DFT results

When LaFe₃ intermetallic (R-3m, #166) is calculated with r²SCAN, the elastic stiffness constant C11 is 122 GPa, the elastic stiffness constant C12 is 50.8 GPa, the elastic stiffness constant C13 is 64.9 GPa, the elastic stiffness constant C33 is 142 GPa, the elastic stiffness constant C44 is 37.4 GPa and the elastic stiffness constant C14 is 10.9 GPa.

We ran r²SCAN+rVV10 on Co₂PdSe₆ (cobalt palladium selenide) (C2/m, #12) (remark: elastically unstable) and found that its elastic stiffness constant C44 is 32.4 GPa, its elastic stiffness constant C55 is 17.3 GPa, its elastic stiffness constant C66 is -8.4 GPa, its elastic stiffness constant C15 is -8.4 GPa, its elastic stiffness constant C25 is -17.1 GPa and its elastic stiffness constant C35 is -11.8 GPa.

We ran r²SCAN on C₃NO₃Sc₈ (R-3m, #166) and found that its elastic stiffness constant C11 is 338 GPa, its elastic stiffness constant C12 is 83.4 GPa, its elastic stiffness constant C13 is 74.3 GPa, its elastic stiffness constant C33 is 307 GPa, its elastic stiffness constant C44 is 108 GPa and its elastic stiffness constant C14 is 13.1 GPa.

When Rh4AgZn5 (P4/mmm) is calculated with r²SCAN, the elastic stiffness constant C11 is 226 GPa, the elastic stiffness constant C12 is 143 GPa, the elastic stiffness constant C13 is 135 GPa, the elastic stiffness constant C33 is 229 GPa, the elastic stiffness constant C44 is 91.0 GPa and the elastic stiffness constant C66 is 108 GPa.

We ran r²SCAN+rVV10 on BaMnC (barium manganese carbide) (P4/nmm, #129) and found that its elastic stiffness constant C11 is 155 GPa, its elastic stiffness constant C12 is 54.3 GPa, its elastic stiffness constant C13 is 16.0 GPa, its elastic stiffness constant C33 is 79.3 GPa, its elastic stiffness constant C44 is 1.9 GPa and its elastic stiffness constant C66 is 79.3 GPa.

When Ba₄SrInAl₅ intermetallic (P-6m2, #187) is calculated with r²SCAN, the elastic stiffness constant C11 is 51.5 GPa, the elastic stiffness constant C12 is 8.4 GPa, the elastic stiffness constant C13 is 21.3 GPa, the elastic stiffness constant C33 is 57.4 GPa and the elastic stiffness constant C44 is 13.8 GPa.

When FOTi (P2/m, #10) is calculated with r²SCAN+U, the elastic stiffness constant C44 is 45.0 GPa, the elastic stiffness constant C55 is 49.1 GPa, the elastic stiffness constant C66 is 53.6 GPa, the elastic stiffness constant C15 is 2.1 GPa, the elastic stiffness constant C25 is -0.1 GPa and the elastic stiffness constant C35 is -11.9 GPa.

We ran r²SCAN on B2 TcTi and found that its elastic stiffness constant C11 is 366 GPa, its elastic stiffness constant C12 is 142 GPa and its elastic stiffness constant C44 is 54.1 GPa.

We ran r²SCAN on Ca₃AuIn₂ intermetallic (P4/mmm, #123) and found that its elastic stiffness constant C11 is 64.0 GPa, its elastic stiffness constant C12 is 29.3 GPa, its elastic stiffness constant C13 is 37.5 GPa, its elastic stiffness constant C33 is 51.1 GPa, its elastic stiffness constant C44 is 35.1 GPa and its elastic stiffness constant C66 is 32.2 GPa.

We ran r²SCAN on Cu₅Au₄Zn intermetallic (C2/m, #12) and found that its elastic stiffness constant C44 is 51.6 GPa, its elastic stiffness constant C55 is 25.8 GPa, its elastic stiffness constant C66 is 44.4 GPa, its elastic stiffness constant C15 is 12.0 GPa, its elastic stiffness constant C25 is 5.4 GPa and its elastic stiffness constant C35 is -18.6 GPa.

We ran r²SCAN on LaY3O6 (Ia-3) and found that its elastic stiffness constant C11 is 206 GPa, its elastic stiffness constant C12 is 111 GPa and its elastic stiffness constant C44 is 68.0 GPa.

When Cu₂S₃SeSiZn (Cm, #8) is calculated with r²SCAN, the elastic stiffness constant C44 is 50.7 GPa, the elastic stiffness constant C55 is 48.6 GPa, the elastic stiffness constant C66 is 23.1 GPa, the elastic stiffness constant C15 is -0.8 GPa, the elastic stiffness constant C25 is -0.6 GPa and the elastic stiffness constant C35 is -0.3 GPa.

When Pd₅TlSe (palladium thallium selenide) (P4/mmm, #123) is calculated with r²SCAN, the elastic stiffness constant C11 is 170 GPa, the elastic stiffness constant C12 is 130 GPa, the elastic stiffness constant C13 is 121 GPa, the elastic stiffness constant C33 is 176 GPa, the elastic stiffness constant C44 is 45.7 GPa and the elastic stiffness constant C66 is 47.4 GPa.

We ran r²SCAN+rVV10 on K₂TlPaSe₄ (potassium thallium protactinium selenide) (P2/m, #10) and found that its elastic stiffness constant C46 is 5.0 GPa.

When C₂H₄F₂O₆Pb₂S₂ (C2/c, #15) is calculated with r²SCAN+rVV10, the elastic stiffness constant C44 is 14.7 GPa, the elastic stiffness constant C55 is 17.0 GPa, the elastic stiffness constant C66 is 24.8 GPa, the elastic stiffness constant C15 is 6.0 GPa, the elastic stiffness constant C25 is 5.6 GPa and the elastic stiffness constant C35 is 4.7 GPa.

When Ag₂MoO₁₂Te₄ (C2/c, #15) is calculated with r²SCAN, the elastic stiffness constant C46 is -5.8 GPa.

We ran r²SCAN on CaSn₄ intermetallic (Cmcm, #63) and found that its elastic stiffness constant C44 is 9.3 GPa, its elastic stiffness constant C55 is 19.0 GPa and its elastic stiffness constant C66 is 19.1 GPa.

When Ta4InC3 (P63/mmc) is calculated with r²SCAN, the elastic stiffness constant C11 is 448 GPa, the elastic stiffness constant C12 is 156 GPa, the elastic stiffness constant C13 is 143 GPa, the elastic stiffness constant C33 is 384 GPa and the elastic stiffness constant C44 is 149 GPa.

We ran r²SCAN on BiP₂S₆Tl (P2₁, #4) and found that its elastic stiffness constant C11 is 37.0 GPa, its elastic stiffness constant C12 is 10.4 GPa, its elastic stiffness constant C13 is 14.3 GPa, its elastic stiffness constant C22 is 21.0 GPa, its elastic stiffness constant C23 is 15.0 GPa and its elastic stiffness constant C33 is 30.7 GPa.

We ran r²SCAN+rVV10 on AsHgS₃Tl (Cmce, #64) and found that its elastic stiffness constant C44 is 15.8 GPa, its elastic stiffness constant C55 is 11.4 GPa and its elastic stiffness constant C66 is 16.4 GPa.

We ran r²SCAN+U on Bi₂NiMnO₆ (bismuth nickel manganese oxide) (C2/c, #15) and found that its elastic stiffness constant C44 is 73.1 GPa, its elastic stiffness constant C55 is 72.5 GPa, its elastic stiffness constant C66 is 72.4 GPa, its elastic stiffness constant C15 is 6.3 GPa, its elastic stiffness constant C25 is 7.7 GPa and its elastic stiffness constant C35 is -7.9 GPa.

When C₁₀H₁₄MnN₈O₂ (P-1, #2) is calculated with r²SCAN+rVV10, the elastic stiffness constant C11 is 27.1 GPa, the elastic stiffness constant C12 is 10.9 GPa, the elastic stiffness constant C13 is 12.6 GPa, the elastic stiffness constant C22 is 31.1 GPa, the elastic stiffness constant C23 is 9.7 GPa and the elastic stiffness constant C33 is 25.2 GPa.

We ran r²SCAN on Ba₈ZnIn₂ intermetallic (C2/m, #12) and found that its elastic stiffness constant C11 is 23.3 GPa, its elastic stiffness constant C12 is 9.8 GPa, its elastic stiffness constant C13 is 6.9 GPa, its elastic stiffness constant C22 is 30.0 GPa, its elastic stiffness constant C23 is 7.9 GPa and its elastic stiffness constant C33 is 23.6 GPa.

We ran r²SCAN on V₅W₅Si₆ (vanadium tungsten silicide) (Amm2, #38) and found that its elastic stiffness constant C11 is 450 GPa, its elastic stiffness constant C12 is 125 GPa, its elastic stiffness constant C13 is 135 GPa, its elastic stiffness constant C22 is 462 GPa, its elastic stiffness constant C23 is 162 GPa and its elastic stiffness constant C33 is 481 GPa.